Task: estimate the r2SCAN result for Sc₂Ti₂O₇ in Fd3̄m (remark: doubtful).
Answer: hole mass (harmonic mean over directions) 1.066 m_e

Task: estimate the PBE+U result for Mg₂CoNb₂O₈ in C2/c.
Answer: formation energy -2.8 eV/atom

Q: What does r2SCAN give for GeCTe₄ in C2 (at p = 2 GPa)?
A: The density of states within about 0.4 eV of the Fermi level is 0.351 states/eV per atom.

In the lab, ScN (rock-salt, Fm-3m) shows a smallest direct gap of 2.1 eV.
Q: What does GW (G0W0@LDA) give for h-ScN?
A: The calculated smallest direct gap is 2.348 eV.